DFT results

Within transition-state theory on rev-vdW-DF2//r2SCAN+rVV10 (no better than guessing on published processes), the initial uptake of MoCl5 after the inhibitor (dimethylamino)trimethylsilane (100 Pa; a full layer wherever it stays) on bare Mo(110) versus amorphous Si3N4 with 4.3 F and 4.3 NH per nm² (P_prec = 10 Pa) (remark: this method missed its lab check on sticking probabilities; first steps on ideal surfaces, not a film's selectivity; one patch of a glass that a learned potential made; the limits are for a further step that takes 1 s or no time; the slab has a lower form; this approach missed its lab check on selectivity; uptake on Mo(110) may be too high) is found to have a lower limit of log10 of the uptake rate on Mo(110) over that on fluorinated Si3N4 (250 °C) of 1.5, a lower limit of log10 of the uptake rate on Mo(110) over that on fluorinated Si3N4 (400 °C) of 2.2, a lower limit of log10 of the uptake rate on Mo(110) over that on fluorinated Si3N4 (550 °C) of 2.5, a upper limit of log10 of the uptake rate on Mo(110) over that on fluorinated Si3N4 (250 °C) of 4.8, a upper limit of log10 of the uptake rate on Mo(110) over that on fluorinated Si3N4 (400 °C) of 4.7 and a upper limit of log10 of the uptake rate on Mo(110) over that on fluorinated Si3N4 (550 °C) of 4.6.